DFT results

When an O atom (of a hydroxyl; neighbours Ga at 1.94 Å (which has 4 O), Zn at 1.98 Å (4 O); H at 1.000 Å; 1.0 Å from the defect) at interstitial H (charge -1; as a hydroxyl; nearest metals Ga at 2.3 Å, Zn at 2.4 Å, Zn at 2.7 Å, Ga at 2.8 Å and In at 2.9 Å) in amorphous InGaZnO4 of low density (5.53 g/cm³) is calculated with r2SCAN (remark: such values missed their lab check; a learned potential made the glass; metals trap two of the electrons, and in HSE06 such forms are almost never as stable as charge +1), the C_Q(¹⁷O) is 6.49 MHz and the quadrupolar asymmetry is 0.19.